Task: estimate the DFT-r2SCAN result for Hf3V2Al6 (space group Pmmn).
Answer: resistivity times mean free path along worst axis 50.6 ×10⁻¹⁶ Ω m²

Q: What does DFT-r2SCAN give for Mg2GaGe (space group P21/m)?
A: The calculated band gap is 0.00 eV.

Q: What does r2SCAN+rVV10 give for CeLaK2S4 (space group No. 10)?
A: The electrons per atom (filled shells, Ce 4f) is 1.2, the band centre from the valence band top (filled shells, Ce 4f) is -0.30 eV, the electrons per atom (filled shells, S 3p) is 4.8 and the band centre from the valence band top (filled shells, S 3p) is -2.99 eV.

Task: estimate the r2SCAN+rVV10 shifted to the HSE06 gap result for C12H8N6O2S2 (space group No. 2).
Answer: refractive index at 589 nm (at 20° from a) 1.43, refractive index at 589 nm (at 24° from b) 2.30 and refractive index at 589 nm (at 33° from c) 2.56

Task: estimate the r2SCAN+rVV10 result for AlNaCs2As2 (space group No. 72).
Answer: field gradient Vzz (Cs) -4.58 ×10²¹ V/m², field gradient's asymmetry (Cs) 0.35, quadrupole coupling size (Cs) 0.380 MHz, highest NQR line (Cs) 0.080 MHz, field gradient Vzz (Na) 1.24 ×10²¹ V/m² and field gradient's asymmetry (Na) 0.53

Q: What does DFT-r2SCAN give for CuInAl (space group P4/nmm)?
A: The unscreened plasma energy of free electrons is 7.67 eV, the least unscreened plasma energy over polarisations is 7.17 eV, the lowest plasmon is 13.32 eV, the sunlight absorbed by an opaque piece is 27 %, the daylight through a 10 nm film is 14 % and the width of hyperbolic range is 0.00 eV.

Q: What does r2SCAN+rVV10 give for AgGa2Se4 (space group P-42m)?
A: The bulk modulus is 43 GPa.

Task: estimate the r2SCAN+rVV10 result for CoSCl (space group No. 59).
Answer: electron mass (along b) 0.20 m_e, electron mass (along a) 4.0 m_e and electron mass (along c) 4.4 m_e